r2SCAN predicts that an O atom (bonded to 1 In and 2 Ga; to 2 In and 1 Ga without the defect; 2.48 Å from the defect) at an O vacancy holding two H (charge +2; as one H on metal and a hydroxyl; the missing O was bonded to 1 In, 1 Ga and 2 Zn; nearest metals Ga at 1.8 Å, Zn at 2.1 Å, In at 2.3 Å, Zn at 2.5 Å and Zn at 3.3 Å) in amorphous InGaZnO4 (cooled at 270 K/ps) (remark: such values missed their lab check; a learned potential made the glass) has a ¹⁷O QCC (C_Q) of 4.65 MHz and a quadrupolar asymmetry of 0.77.